InGaZnO4 (amorphous), O atom (bonded to 2 In and 2 Ga; 2.50 Å from the defect) at interstitial H (charge +1; as a hydroxyl; nearest metals Zn at 2.2 Å, Ga at 2.4 Å, In at 2.7 Å, Ga at 2.8 Å and In at 2.9 Å) by LAK on r2SCAN geometries (remark: such values missed their lab check; a learned potential made the glass) -> ¹⁷O C_Q -3.57 MHz